Computed values

[r²SCAN+U] Na2MoO4 (Cmcm): density = 3.29 g/cm³, energy above competing phases = 38 meV/atom; vs experimental value: Na2MoO4 (cubic, H1_1 type, Fd-3m): density = 3.6 g/cm³
[r²SCAN] rhombohedral Cl2CuLi (R-3m): density = 3.53 g/cm³, energy above competing phases = 112 meV/atom, cohesive energy = 3.24 eV/atom